{"compound": "YLuCr2O8 (yttrium lutetium chromium oxide)", "space_group": "I-4m2, tetragonal", "system": "antiferromagnetic order between adjacent (001) planes", "method": "DFT-r2SCAN", "volume [Å³/atom]": 13.0}
{"compound": "Ca-Pt-Ga compound CaPtGa6", "space_group": "P4/mmm, tetragonal", "method": "DFT-HSE06", "calculated band gap [eV]": 0.00}
{"compound": "ordered ZrRhGa0.5Al0.5", "space_group": "P-6m2, hexagonal", "method": "DFT-PBEsol", "calculated band gap [eV]": 0.00}
{"compound": "ZnCuS2O8", "space_group": "C2/m, monoclinic", "system": "+0.75% equibiaxial strain in (001)", "method": "DFT-HSE06", "calculated band gap [eV]": 3.11}
{"compound": "Mo2Rh3Co3", "space_group": "Amm2", "method": "DFT-PBEsol", "volume [Å³/atom]": 12.6}
{"compound": "Ti-Ru-Al compound TiRu4Al3", "space_group": "Cmmm, orthorhombic", "method": "DFT-r2SCAN", "calculated band gap [eV]": 0.00}
{"compound": "Y-Ru-Ni compound Y4RuNi3", "space_group": "I4/mmm, tetragonal", "system": "42% unlike-species pairs, I4/mmm ordering", "method": "DFT-HSE06", "remark": "doubtful: it includes the strain energy of another functional's geometry", "energy of formation [eV/atom]": -0.40}
{"compound": "ordered GaO3Br0.5Cl0.5", "space_group": "R3m, rhombohedral", "method": "DFT-HSE06", "energy of formation [eV/atom]": -0.01}
{"compound": "AuAg2Pt3Mg6Ba3", "space_group": "Fmm2, orthorhombic", "system": "+3% equibiaxial strain in (010)", "method": "HSE12s", "calculated band gap [eV]": 0.00}
{"compound": "U-Mo compound UMo2", "space_group": "Cmcm, orthorhombic", "method": "OFR2", "density of states within about 0.4 eV of the Fermi level [states/eV per atom]": 1.882}
{"compound": "AlIn2PAs2", "space_group": "P3m1, trigonal", "system": "at 3 GPa", "method": "PET-OMat-S (machine-learned potential)", "volume [Å³/atom]": 25.2}
{"compound": "CScMo", "space_group": "P3m1, trigonal", "method": "DFT-r2SCAN", "calculated band gap [eV]": 0.00}
{"compound": "VSc2PO8", "space_group": "Amm2, orthorhombic", "method": "SevenNet-0 (machine-learned potential)", "lowest optical phonon at the zone centre (negative if imaginary) [cm⁻¹]": 127.8}
{"compound": "Ba2CoNiSb2 (barium cobalt nickel antimonide)", "space_group": "P-6m2, hexagonal", "method": "MACE-MPA-0 (machine-learned potential)", "lowest optical phonon at the zone centre (negative if imaginary) [cm⁻¹]": 50.79}
{"compound": "Ta6WSi (tantalum tungsten silicide)", "space_group": "Pm-3, cubic", "method": "r2SCAN+rVV10", "energy of formation [eV/atom]": -0.16}
{"compound": "CdAs2 (cadmium arsenide)", "space_group": "I4_122, tetragonal", "method": "HSEsol", "calculated smallest direct gap [eV]": 1.430}
{"compound": "Ti-Nb-Pt-Al compound TiNb2Pt4Al", "space_group": "R-3m, rhombohedral", "method": "DFT-r2SCAN", "remark": "doubtful: the cell is unstable against strain in DFT", "elastic constant C11 [GPa]": 296.9, "elastic constant C12 [GPa]": 230.9, "elastic constant C13 [GPa]": 124.0, "elastic constant C33 [GPa]": 328.0, "elastic constant C44 [GPa]": 26.91}
{"compound": "YPd2Al", "space_group": "P63/mmc", "system": "-1% biaxial strain in the (0001) plane", "method": "r2SCAN-L", "density of states within about 0.2 eV of the Fermi level [states/eV per atom]": 0.573, "energy relative to the unstrained cell [meV/atom]": 2.348, "mean in-plane stress, positive in tension [GPa]": -1.849}
{"compound": "ordered Cd0.4Hg0.2Mg0.4S0.8Se0.2", "space_group": "Imm2, orthorhombic", "method": "DFT-r2SCAN", "lattice constant a [Å]": 3.846, "lattice constant b [Å]": 5.399, "lattice constant c [Å]": 19.39, "density [g/cm³]": 5.619, "mean distance to the nearest neighbour [Å]": 2.660}
{"compound": "NbZr4CN4", "space_group": "R3m, rhombohedral", "system": "+3.6% biaxial (0001) strain at constant perpendicular cell length", "method": "DFT-r2SCAN", "remark": "doubtful: the k-mesh, or the interpolation on it, may be too coarse", "density of states within about 0.2 eV of the Fermi level [states/eV per atom]": 0.345}
{"compound": "CaZnTi4O8 (calcium zinc titanium oxide)", "space_group": "Amm2, orthorhombic", "method": "DFT-r2SCAN", "energy of formation [eV/atom]": -2.94}
{"compound": "CrMn2Pt", "space_group": "Fm-3m", "method": "MS-B86bl", "remark": "doubtful", "energy of formation [eV/atom]": -0.34}
{"compound": "Ir-Ru compound IrRu6", "space_group": "R-3m, rhombohedral", "method": "DFT-HSE06", "density of states within about 0.2 eV of the Fermi level [states/eV per atom]": 0.772}
{"compound": "SrPb2Te3 (strontium lead telluride)", "space_group": "Immm, orthorhombic", "system": "cell parameters taken from SrSn2Te3", "method": "DFT-r2SCAN", "calculated smallest direct gap [eV]": 1.675}